DFT results

cadmium substituting for aluminum at the 180-degree domain wall on (11-20) in wurtzite AlN, armchair polarity-inversion boundary, defect charge -1, one per 107 Å² of interface, migration without kinks or bulging; PBEsol on r2SCAN+rVV10 geometries (remark: not checked against measurements; uncorrected for its images' field, which can attract the wall); E_a for the wall step through the defect, easier direction: 1.816 eV; energy barrier for the DW to step through the point defect, hard direction of motion: 1.816 eV; E_a for domain-wall motion past the defect (overall, easy direction): 2.093 eV; overall activation energy for the domain wall to cross the defect, harder direction: 2.094 eV